First-principles data

Calculations on the reaction BH3* → BH2* + H* on Ru(0001) precovered with 5.9 Cl per nm² (1.02 nm² cell) with optB88-vdW//rev-vdW-DF2 (remark: the same calculation in rev-vdW-DF2 missed its lab check on clean surfaces' barriers; any barrier to entering the layer is left out) yield an ETS relative to the gas-phase reactant of -1.83 eV. Calculations on NH3* → NH2* + H* on Mo(110) precovered with 2.9 (CH3)3CN/nm² (cell cross-section 1.75 nm^2) with RPBE//rev-vdW-DF2 (remark: any barrier to entering the layer is left out) yield an ETS relative to the gas-phase reactant of 0.64 eV.